| Compound | Space group | System | Theory | Remark | Result |
|---|---|---|---|---|---|
| Si2 Zr1 | Cmcm, orthorhombic | He bound to the Si vacancy, the lowest of the inequivalent Si sites, He next to 4 Zr and 6 Si, including the vacancy's formation, He taken from He gas, removed Si referred to the pure element | RPBE on rescaled r2SCAN geometries | not checked against measurements | dissolution energy neglecting zero-point vibrations 2.33 eV; E_sol incl. r2SCAN ZPE 2.40 eV |
| NbSi2 | P6222 | Rh on Si's site, rich limits set by the pure elements or spontaneous vacancies, ignoring other compounds | r2SCAN | not checked against measurements | Rh impurity formation energy in the Nb-rich limit, referenced to bulk Rh 0.35 eV; Rh impurity formation energy in the Si-rich limit, referenced to bulk Rh 1.16 eV |
| PtAl2 | Fm-3m | Ti on Pt's site, rich limits set by the pure elements or spontaneous vacancies, ignoring other compounds | RPBE on r2SCAN geometries | not checked against measurements | Ti impurity formation energy in the Pt-rich limit, referenced to bulk Ti 4.21 eV; Ti impurity formation energy in the Al-rich limit, referenced to bulk Ti 1.57 eV |
| Ir1 O2 | P4₂/mnm, tetragonal | Mnᵢ center | PBEsol on r2SCAN geometries | not checked against measurements | heat of solution of Mn from bulk manganese 1.75 eV |